Simulation summary

When Ga6 S2 Sb3 Se1 (space group No. 12) is calculated with PET-OMAD-S (machine-learned potential) (remark: doubtful: the cell and its end members may not have kept one structure), the formation energy referenced to the R-3m phases of Ga₂SbSe and Ga₂SbS is 1.925 meV/atom.